Simulation summary

[PBE+D3(BJ)] Br4Cl4HfZr (P2): density = 4.040 g/cm³, mean distance to the nearest neighbour = 2.465 Å, lattice constant a = 6.336 Å, lattice constant b = 7.654 Å, lattice constant c = 6.436 Å, β of the conventional cell = 105.7 °
[PBEsol] Al6As5P (P3m1): lattice constant a = 3.993 Å, lattice constant c = 19.55 Å
[LDA] AuMg5(10-10) (R32), d_slab = 4.6 Å: work function = 3.03 eV
[PBE] LiS3SbSr(001) (P2_1/c), d_slab = 12.1 Å: ionization potential = 5.01 eV
[PBE+D3(BJ)] Br2Cl3ITi2 (Pm) (remark: doubtful): spin polarisation near the Fermi level = 23.80 %
[PET-OMat-S (machine-learned potential)] ordered InP0.5As0.5 (P-4m2), point defect v_P⁰, 32-site supercell, all Δμ = 0 relative to the elemental phases: defect formation energy = 2.15 eV
[PET-OMat-S (machine-learned potential)] CCrN3Ti3(010) (Cm), d_slab = 7.5 Å: surface energy = 2.52 J/m²
[PBE] GeS4Se4SiSn2, freestanding sheet: energy of formation = -0.29 eV per atom
[PBEsol] O4TiV(100) (I-4m2), d_slab = 3.7 Å: density of states within about 0.2 eV of the Fermi level = 0.555 states/eV per atom, spin polarisation near the Fermi level = 68.68 %, largest spin moment on one atom = 0.497 μB
[PBEsol+D3(BJ)] Li3Bi (P63/mmc), neutral Bi vacancy, 24-atom cell, Li-rich: defect formation energy = 0.89 eV
[r²SCAN+D4] BiISe (Pnma), point defect v_Bi⁰, 24-site supercell, all Δμ = 0 relative to the elemental phases (remark: doubtful: it includes the strain energy of another functional's geometry): defect formation energy = 2.88 eV
[PET-MAD-S 1.6 (machine-learned potential)] TaZrS4 (P2/m), neutral S vacancy (next to 1 Ta and 2 Zr), 24-atom cell, from the pure elements (remark: doubtful: it includes the strain energy of another functional's geometry): defect formation energy = 3.32 eV
[PBE] HfSi2, slab cut parallel to the (110) plane, approx. thickness 11 Å, Nb instead of the outermost Hf: mean distance to the nearest neighbour = 2.525 Å, height between the outermost atoms = 9.267 Å, distance from a replaced site to the nearest atom of the rest of the film = 2.533 Å
[PBE] KNbS2(11-20) (P6_3/mmc), d_slab = 8.5 Å: electron affinity = 2.21 eV
[MACE-MPA-0 (machine-learned potential)] Ge2N4Si (I-42d): energy of mixing from Si3N4 and Ge3N4 in the I-43d structure = 4.955 meV/atom
[r²SCAN] Ag(10-11) (R-3m), d_slab = 9.8 Å: surface energy = 0.94 J/m² [measured: Ag (Fm-3m): mean surface energy 1.14 J/m²]
[PBE] Si8Ta3Ti5 (Pmm2): lattice constant a = 3.582 Å, lattice constant b = 7.568 Å, lattice constant c = 8.936 Å, density = 6.902 g/cm³, mean distance to the nearest neighbour = 2.604 Å, mean distance from Ti to its 12 nearest neighbours = 2.783 Å
[PET-OMat-S (machine-learned potential)] Be3O4Zn (Amm2), point defect v_Be⁰ (site 2 of 2), 32-site supercell, all Δμ = 0 relative to the elemental phases: defect formation energy = 7.42 eV
[rev-vdW-DF2] Se4TaW (P-6m2), point defect W_Se⁰ (next to 3 W), 24-site supercell, all Δμ = 0 relative to the elemental phases: defect formation energy = 5.04 eV
[PBEsol] AsIn, slab cut parallel to the (110) plane, ~9 Å thick: electron affinity = 4.08 eV
[r²SCAN] Li2CuAgS2 (P-4m2): highest zone-centre vibration of the computed cell = 424.9 cm⁻¹, energy of mixing from LiCuS and LiAgS in the P42/mmc structure = 6.837 meV/atom
[PBE] O3RuTi (R3c): hole mass (harmonic mean over directions) = 0.833 m_e
[GW (G₀W₀@PBE)] AlInO6Sc2 (R3): calculated band gap = 5.38 eV
[PBEsol] FeNaO2 (C2/m), point defect Hg_Na, sublattice concentration 1/8 (remark: doubtful): net spin moment of the cell = 0.334 μB, largest spin moment on one atom = 3.732 μB